DFT results

| crystal | space group | system | functional | remark | result | measured |
|---|---|---|---|---|---|---|
| SrCuSb | P63/mmc | neutral Cu-on-Sb antisite, 24-atom cell | DFT-PBE | doubtful | density of states N(E) averaged over approximately EF ± 0.4 eV 0.228 states/eV per atom | - |
| ZrSnS4 | - | freestanding sheet | hybrid DFT (HSE06) | - | calculated energy band gap 1.2 eV | - |
| MgCdTe2 | P3m1 | (11-20) surface, 6.9 Å film | DFT (r2SCAN) | - | E_surf 0.3 J m⁻² | - |
| Mg3SSeTe | P3m1 | (11-20) surface, 8.5 Å film | DFT (r2SCAN) | doubtful: it includes the strain energy of another functional's geometry | E_surf 0.4 J m⁻² | - |
| Cd2Mg7ZnTe10 | Pm, No. 6 | - | HSE06@PBE | - | calculated energy band gap 2.3 eV | - |
| ScAgP2S6 | P-31c, No. 163 | - | hybrid DFT (HSE06) | - | calculated direct gap Eg,dir 2.936 eV | - |
| ZrTiCoSi2 | I-4m2, No. 119 | neutral Si antisite on the Ti site (Si_Ti), 25-atom cell, chemical potentials of the pure elements | DFT-PBEsol | - | energy of formation 0.8 eV | - |
| corundum-type diindium trioxide(0001) slab | R-3c, No. 167 | 9.7 Å thick | r2SCAN+D4 | - | electron affinity (EA) 4.8 eV | In2O3 (Ia-3): electron affinity 4.5 eV |
| B2AlN3 | I-4m2 | - | DFT-PBE | - | cell volume per atom 7 A^3/atom | - |
| Mo4S4Se3Te | Pm, No. 6 | - | PET-OMAD-S+D3(BJ) (machine-learned potential) | - | heat of formation -0.8 eV/atom | - |
| RuCoPtNi | P4mm | (110) surface, 7.4 Å film | DFT (r2SCAN) | doubtful | vacuum work function 5.0 eV | - |
| quartz-type germanium(IV) oxide(0001) slab | - | 5.8 Å thick | optB86b-vdW | - | calculated energy band gap 1.8 eV | bulk GeO2 (hexagonal, quartz type, P3121): band gap 6.6 eV |